HSE06 on r2SCAN geometries run on SiC [P63mc], single Shockley stacking fault (3,1) on (0001), 4H polytype, Zhdanov numbers counted towards the Si face, repeated every 50 Å (remark: a shift away from the gap comes only from the repetition) finished: calculated BGN = 0.224 eV, ΔEv relative to the perfect crystal = -0.003 eV, conduction band minimum relative to that of the pristine bulk = -0.228 eV
HSE06 on r2SCAN geometries run on zinc telluride [#216], intrinsic stacking fault (ISF) on (111), repeated every 49 Å (remark: a shift away from the gap comes only from the repetition) finished: calculated BGN = 0.000 eV, ΔEv relative to the perfect crystal = 0.008 eV, conduction band minimum relative to that of the pristine bulk = 0.007 eV